- monoclinic CsZnBr3 (001) (space group C2/m, No. 12), 5.8 Å film: HSE06 hybrid DFT calculated band gap 5.49 eV